First-principles data

Si(001)-(2×1):H surface with SB steps of the nonrebonded type, bare only at the reaction site, reaction SiH2CH3* + H* → SiH2* + CH4(g) (elimination from an adsorbed fragment; the group's CH3 leaves with the other site's H) at two neighbouring atoms of a step's edge (Si-SiH2CH3 and Si-H), 4.73 nm² cell
functional: rev-vdW-DF2//r2SCAN+rVV10
remark: not checked against measurements; the path's product lies well above the lowest
reverse barrier (from the adsorbed products): 0.75 eV

α-cristobalite SiO2(101) with 4.9 single silanols per nm², reaction O-H* + HfCp(NMe2)3 → O-Hf(NMe2)3* + CpH (first ligand exchange), 1.63 nm² cell
functional: rev-vdW-DF2//r2SCAN+rVV10
remark: r2SCAN+rVV10 missed its lab check on barriers; a higher saddle may lie on the way; other bonds change too
reverse barrier (from the adsorbed products): 1.29 eV